crystal; system; functional; remark; quadrupole coupling C_Q of ¹⁷O [MHz]
a-InGaZnO4; "O atom (bonded to 1 In, 1 Ga and 2 Zn; 3.24 Å from the defect) at interstitial H (charge -1; as H on metal; nearest metals Zn at 1.6 Å, In at 1.9 Å, Zn at 2.6 Å, Ga at 3.0 Å and In at 3.3 Å)"; HSE06 on r2SCAN geometries; "such values missed their lab check; a learned potential made the glass; usually not the lowest form at this charge"; -3.63